crystal & space group & case & theory & remark & result \\
\hline
Ta3Nb5C4 & P3m1 & W substituting for Ta (site 1 of 3), 1 in 12 & r²SCAN & - & substitution energy 0.98 eV \\
tetragonal MgCdHg2S4 & I-42m, No. 121 & Tl replacing Cd (Tl_{Cd}), 1 out of 8 & AM05 & doubtful: the moment doesn't fit the electron count, so bands are partly filled on this k-mesh & calculated widest gap near the Fermi level 0.566 eV; calculated gap between filled and empty levels 0.000 eV \\
trigonal CsYSnCl6 & P312, No. 149 & - & HSE12s & doubtful & hole mass (harmonic mean over directions) 6.691 m_e \\
rhombohedral Sc4Co2Au & R-3m, No. 166 & (0001) face, film 14.2 angstroms in thickness & HSE06 & - & density of states within about 0.2 eV of the Fermi level 0.463 states/eV per atom \\
monoclinic Mg2Hg8SeS7Te2 & C2, No. 5 & - & r²SCAN & - & mean distance from S to its 4 nearest neighbours 2.553 Å; mean distance from Se to its 4 nearest neighbours 2.683 Å \\
HfCoSi & P4/nmm & (100) surface, 5.5 Å film & BEEF-vdW & - & density of states within about 0.2 eV of the Fermi level 1.016 states/eV per atom \\
PbSe2 & I4/mcm & (100) surface, 12.8 Å film & r²SCAN & - & electron affinity 4.64 eV \\
tetragonal PdCoIn4 & P4/mmm, No. 123 & - & HSE12s & - & density of states within about 0.4 eV of the Fermi level 0.406 states/eV per atom \\